{"compound": "FeP4Si4", "space_group": "P1", "method": "r2SCAN with spin-orbit coupling", "electronic band gap (r2SCAN meta-GGA, SOC included) [eV]": 1.27}
{"compound": "OsSc2Zn", "space_group": "Fm-3m", "method": "r2SCAN with spin-orbit coupling", "electronic band gap (r2SCAN meta-GGA, SOC included) [eV]": 0.00}
{"compound": "KAu3Ga4", "space_group": "P4/mmm", "method": "r2SCAN with spin-orbit coupling", "electronic band gap (r2SCAN meta-GGA, SOC included) [eV]": 0.00}
{"compound": "LaAu3Ga4", "space_group": "P4/mmm", "method": "r2SCAN with spin-orbit coupling", "electronic band gap (r2SCAN meta-GGA, SOC included) [eV]": 0.00}
{"compound": "As4GeTe7", "space_group": "P-3m1", "method": "r2SCAN with spin-orbit coupling", "electronic band gap (r2SCAN meta-GGA, SOC included) [eV]": 0.17}
{"compound": "TaBSe", "space_group": "R-3m", "method": "r2SCAN with spin-orbit coupling", "electronic band gap (r2SCAN meta-GGA, SOC included) [eV]": 0.00}
{"compound": "Sb4Te3Se3", "space_group": "Cm", "method": "r2SCAN with spin-orbit coupling", "electronic band gap (r2SCAN meta-GGA, SOC included) [eV]": 0.17}
{"compound": "Sb3Te2S", "space_group": "P-3m1", "method": "r2SCAN with spin-orbit coupling", "electronic band gap (r2SCAN meta-GGA, SOC included) [eV]": 0.00}
{"compound": "Ga4NiRu3", "space_group": "Pmmm", "method": "r2SCAN with spin-orbit coupling", "electronic band gap (r2SCAN meta-GGA, SOC included) [eV]": 0.00}
{"compound": "As7In8Sb", "space_group": "F-43m", "method": "r2SCAN with spin-orbit coupling", "electronic band gap (r2SCAN meta-GGA, SOC included) [eV]": 0.00}